Simulation summary

| crystal | symmetry | functional | net magnetic moment [μB per atom] |
|---|---|---|---|
| Au2PbSb | #187 | r2SCAN+rVV10 | 0.00 |